First-principles data

| compound | symmetry | theory | reflectance (450 nm) [%] | reflectance (550 nm) [%] | reflectance (633 nm) [%] | reflectance (650 nm) [%] |
|---|---|---|---|---|---|---|
| lanthanum palladium platinum silicide (La₂Pd₂Pt₄Si) | I4/mmm, tetragonal | r2SCAN meta-GGA | 48 | 50 | 55 | 56 |